DFT results

an Al dangling bond (backed by three N) with Si in place of the Al near the interface of Si3N4 on the polar faces of Al0.25Ga0.75N, 0.7 Å into the Al0.25Ga0.75N from interface 1, the metal face, (0001), of Al0.25Ga0.75N against Si3N4 / DFT (r2SCAN) (remark: one site in one model; the same calculation in HSE06 missed its lab check) / defect transition level (+1/0) above EV of Al0.25Ga0.75N: 1.98 eV